{"compound": "pristine β-Si3N4(0001)", "system": "surface Si atom (bonded to 3 N, and to Br of the adsorbate; 0.3 Å below the adsorbate-free surface's top heavy atom) beside intact adsorbed HBr, at a coverage of 0.67/nm²", "method": "r2SCAN+rVV10", "remark": "the surface is metastable, as it has a lower form; at best metastable, as a reacted form is lower", "min. Si-N bond distance [Å]": 1.61, "length of the longest silicon–nitrogen bond [Å]": 1.78, "Si(surface)-Br(adsorbate) bond distance [Å]": 2.49}